Within GGA-PBEsol, orthorhombic tungsten trioxide [Pbcn] is found to have an E_form of -2.21 eV per atom. Measurements on WO3 (P21/c) find a formation enthalpy of -844.3 kJ/mol (298 K).

Within PET-OMat-S (machine-learned potential), Cd3ZnTeSe3 [Cm] is found to have a K0 of 44 GPa.

The point defect Zn_Pt in Pt6Pd2B [Fm-3m] (1 in every 24 substituted) was studied in r²SCAN, where its lattice parameter a equals 8.059 Å, its avg. dopant–NN distance equals 2.312 Å and its volume change per atom equals -0.246 %.

Within rVV10, a (0001) thin film of Ba2NiF6 (≈9-Å-thick layer with the outermost Ba substituted by Sr, indices in the ordered crystal's lattice basis) is found to have a largest on-site spin moment of 1.657 Bohr magnetons.

A (11-20) slab of CdHgO2 [R-3m] (t_film = 3.5 Å) was studied in LDA, where its electron affinity equals 4.37 eV.

Within HSE06+D3(BJ), a two-dimensional structure of Hf2TiSe2Te4 [C2/m] (1-layer-thick film) is found to have a density of states within about 0.2 eV of the Fermi energy of 0.128 states/eV per atom.

Co4PdPt2Mn2 [C2/m] was studied in GGA-PBEsol, where its net magnetic moment μ equals 1.55 μB per atom.

The point defect Ga_Sc (site 2 of 3) in Y2Sc3AlN6 [C2] (1 in every 9 substituted) was studied in MACE-MPA-0 (machine-learned potential), where its substitution energy E_sub equals 3.85 eV.

Within LDA, a (100) slab of BaAu2GaGe [P4/nmm] (t_film = 6.9 Å) is found to have a WF of 3.72 eV.

Within r²SCAN, a (010) slab of GeSiO4 [Cmmm] (t_film = 6.1 Å) is found to have an ionization potential of 8.33 eV.

Within r2SCAN+D3(BJ)-ATM, a neutral S-on-Se antisite (site 5 of 5) in Hf2TaSSe5 [P3m1] (36-atom cell, from the pure elements) is found to have a ΔEf of -0.55 eV.

GeSi10C [P3m1] was studied in r²SCAN, where its calculated occupied-unoccupied gap equals 0.000 eV.